Calculated properties

amorphous mixed oxide of indium, gallium and zinc in the atomic proportions 2:1:3, O atom (bonded to 2 Ga and 1 Zn; 2.57 Å from the defect) at an O vacancy (charge +2; the missing O was bonded to 1 Ga and 3 Zn; nearest metals Zn at 2.2 Å, Ga at 2.2 Å, Zn at 2.2 Å, Zn at 2.6 Å and Ga at 3.2 Å) by r2SCAN meta-GGA (remark: such values missed their lab check; a learned potential made the glass; includes a lasting rearrangement of the glass) -> electric quadrupole coupling constant C_Q of the O-17 nucleus 5.42 MHz, asymmetry parameter of the nuclear quadrupole interaction 0.45